BaY6Si3B6O24F2 (P3m1) / DFT (r2SCAN) / c_v at 298 K: 0.533 J/g·K
V2OF5 (P1) / r2SCAN+U and HSE06 / max. polar LO freq.: 866 1/cm
Sr2Zr3O8 (C2/m) / DFT (r2SCAN) / first-neighbor distance r(Zr–O): 2.05 Å / first-neighbor distance r(Sr–O): 2.47 Å
Ti3O3N2 (Cm), at 600 K / DFT (r2SCAN) / κ_L along a in a single 100 nm grain: 3.1 W/(m K) / phonon thermal conductivity in the b direction inside one 100 nm grain: 4.2 W/(m K) / intragrain lattice thermal conductivity along c for a grain size of 100 nm: 4.0 W/(m K)
Hf2TiN (Immm) / DFT (r2SCAN) / average phonon frequency of the Hf atoms: 125 1/cm / average phonon frequency of the Ti atoms: 242 1/cm / average phonon frequency of the N atoms: 528 1/cm
CuIn5S8 (F-43m) / DFT (r2SCAN) / phonon cut-off frequency ν_max: 364 1/cm / ⟨ω_ph⟩: 190 1/cm / Debye temperature from the mean phonon frequency: 364 K / largest gap in the phonon spectrum: 18 1/cm / ZPVE: 35.2 meV per atom / c_v at 298 K: 0.359 J/g·K
K3V(O2)4 (I-42m) / DFT (r2SCAN) / rms vibrational amplitude of potassium in the c direction at 298 K: 0.221 Å / K RMS displacement ⊥ c at 298 K: 0.131 Å / rms vibrational amplitude of vanadium in the c direction at 298 K: 0.095 Å / V RMS displacement ⊥ c at 298 K: 0.092 Å / rms vibrational amplitude of oxygen in the c direction at 298 K: 0.133 Å / O RMS displacement ⊥ c at 298 K: 0.132 Å
spinel AgInCr4S8, at 600 K / DFT (r2SCAN) / cubic-to-harmonic force ratio in percent at classical thermal displacements: 23 / four-phonon scattering as a percentage of all scattering of heat-carrying phonons: 13 / percentage of κ_lat carried by phonon coherences: 7
Ca2MgN2 (P21/c) / DFT (r2SCAN) / atomic volume: 15.7 Å³ per atom
Na2Zn2Si2O7 (Ama2), at 300 K / DFT (r2SCAN) / median mean free path of heat-carrying phonons: 25 nm / median speed of heat-carrying phonons: 3.0 km/s / median lifetime of the phonons responsible for heat conduction: 7.8 ps
LiAlB14 (Imma) / r2SCAN+SOC / undoped a-axis Seebeck coefficient at 900 K: -555 μV/K / S_b (undoped, 900 K): -255 μV/K / intrinsic S_cc(900 K): -124 μV/K
NiAl2GeO6 (R3) / r2SCAN+U / vibrational free energy F_vib at T = 50 K: 84 meV per atom / vibrational free energy F_vib at T = 100 K: 83 meV per atom / vibrational free energy F_vib at T = 200 K: 79 meV per atom / vibrational free energy F_vib at T = 298 K: 69 meV per atom / vibrational free energy F_vib at T = 600 K: 6 meV per atom / vibrational free energy F_vib at T = 1000 K: -132 meV per atom